Mo2SbS2 (space group P21/m) by r2SCAN, harmonic => r2SCAN frequency of the lowest optical mode at Γ (negative values denote imaginary frequencies) 87 cm-1, r2SCAN wavenumber of the highest optical mode at Γ excluding the non-analytical term 454 cm-1, lowest cell-doubling phonon frequency (r2SCAN, negative if imaginary) 35 cm-1, r²SCAN minimum phonon frequency (negative if imaginary, otherwise set to 0) 0 cm-1, upper limit of the r2SCAN phonon spectrum 459 cm-1, average phonon frequency (r2SCAN) 236 cm-1
rock-salt scandium monoselenide (space group Fm-3m, cubic) by r2SCAN, harmonic => r2SCAN frequency of the lowest optical mode at Γ (negative values denote imaginary frequencies) 237 cm-1, r2SCAN wavenumber of the highest optical mode at Γ excluding the non-analytical term 237 cm-1, lowest cell-doubling phonon frequency (r2SCAN, negative if imaginary) 38 cm-1, r²SCAN minimum phonon frequency (negative if imaginary, otherwise set to 0) 0 cm-1, upper limit of the r2SCAN phonon spectrum 239 cm-1, average phonon frequency (r2SCAN) 154 cm-1
monoclinic Zr$_2$Tc$_3$Si$_4$ (space group P2$_1$/c, monoclinic) by r2SCAN, harmonic => r2SCAN frequency of the lowest optical mode at Γ (negative values denote imaginary frequencies) -90 cm-1, r2SCAN wavenumber of the highest optical mode at Γ excluding the non-analytical term 433 cm-1, lowest cell-doubling phonon frequency (r2SCAN, negative if imaginary) -96 cm-1, r²SCAN minimum phonon frequency (negative if imaginary, otherwise set to 0) -96 cm-1, upper limit of the r2SCAN phonon spectrum 433 cm-1
thortveitite-type Sc2Ge2O7 (space group C2/m) by r2SCAN, harmonic => r2SCAN frequency of the lowest optical mode at Γ (negative values denote imaginary frequencies) 32 cm-1, r2SCAN wavenumber of the highest optical mode at Γ excluding the non-analytical term 1031 cm-1, lowest cell-doubling phonon frequency (r2SCAN, negative if imaginary) -44 cm-1, r²SCAN minimum phonon frequency (negative if imaginary, otherwise set to 0) -44 cm-1, upper limit of the r2SCAN phonon spectrum 1077 cm-1
NaGaTe2 (space group I4/mcm) by r2SCAN, harmonic => r2SCAN frequency of the lowest optical mode at Γ (negative values denote imaginary frequencies) 55 cm-1, r2SCAN wavenumber of the highest optical mode at Γ excluding the non-analytical term 230 cm-1, lowest cell-doubling phonon frequency (r2SCAN, negative if imaginary) 27 cm-1, r²SCAN minimum phonon frequency (negative if imaginary, otherwise set to 0) 0 cm-1, upper limit of the r2SCAN phonon spectrum 238 cm-1, average phonon frequency (r2SCAN) 109 cm-1
tetragonal Li$_7$O$_2$BrCl$_2$ (space group I4/mmm, tetragonal) by r2SCAN, harmonic => r2SCAN frequency of the lowest optical mode at Γ (negative values denote imaginary frequencies) 86 cm-1, r2SCAN wavenumber of the highest optical mode at Γ excluding the non-analytical term 606 cm-1, lowest cell-doubling phonon frequency (r2SCAN, negative if imaginary) 46 cm-1, r²SCAN minimum phonon frequency (negative if imaginary, otherwise set to 0) 0 cm-1, upper limit of the r2SCAN phonon spectrum 624 cm-1, average phonon frequency (r2SCAN) 285 cm-1
rhombohedral Ti$_2$CN (space group R-3m, rhombohedral) by r2SCAN, harmonic => r2SCAN frequency of the lowest optical mode at Γ (negative values denote imaginary frequencies) 222 cm-1, r2SCAN wavenumber of the highest optical mode at Γ excluding the non-analytical term 715 cm-1, lowest cell-doubling phonon frequency (r2SCAN, negative if imaginary) 156 cm-1, r²SCAN minimum phonon frequency (negative if imaginary, otherwise set to 0) 0 cm-1, upper limit of the r2SCAN phonon spectrum 717 cm-1, average phonon frequency (r2SCAN) 423 cm-1
orthorhombic SrHf$_4$N$_6$ (space group Cmcm, orthorhombic) by r2SCAN, harmonic => r2SCAN frequency of the lowest optical mode at Γ (negative values denote imaginary frequencies) 43 cm-1, r2SCAN wavenumber of the highest optical mode at Γ excluding the non-analytical term 861 cm-1, lowest cell-doubling phonon frequency (r2SCAN, negative if imaginary) 28 cm-1, r²SCAN minimum phonon frequency (negative if imaginary, otherwise set to 0) 0 cm-1, upper limit of the r2SCAN phonon spectrum 861 cm-1, average phonon frequency (r2SCAN) 344 cm-1